DFT-HSE06 gives substitutional Cd on the Ga site neighboring a N monovacancy in alpha-gallium nitride (charge +1, spin 1/2, about Cs symmetry, nucleus: Ga with 4 N at 1.89 to 1.96 Å, 3.18 Å from the atom with the most spin) (remark: this charge is never the stable one; rough, as it's sensitive to the k-mesh; the isotropic part lacks core polarization) an isotropic ⁶⁹Ga hyperfine coupling a of 19.9 MHz and an axial ⁶⁹Ga hyperfine coupling b (A∥ = a + 2b) of 0.80 MHz.
r²SCAN on HSE06 geometries predicts that C on O's site in beta-Ga2O3 in C2/m (charge -1, spin 1/2, on the O site with 3 Ga at a mean 1.87 Å, about Cs symmetry, nucleus: Ga with 6 O at 1.94 to 2.12 Å, 3.43 Å from the atom with the most spin) (remark: the isotropic part lacks core polarization; in a test radical the isotropic part was over 25% off the all-electron value) has an isotropic ⁶⁹Ga hyperfine coupling a of -6.47 MHz and an axial ⁶⁹Ga hyperfine coupling b (A∥ = a + 2b) of 0.33 MHz.
DFT-HSE06 predicts that substitutional Si on the As site neighboring a Ga monovacancy in cubic gallium arsenide (charge -1, spin 1/2, about Cs symmetry, nucleus: Ga with 4 As at 2.45 to 2.48 Å, 6.04 Å from the atom with the most spin, mean of 2 alike) (remark: this charge is never the stable one; the isotropic part lacks core polarization) has an isotropic ⁶⁹Ga hyperfine coupling a of 63.4 MHz and an axial ⁶⁹Ga hyperfine coupling b (A∥ = a + 2b) of 4.49 MHz.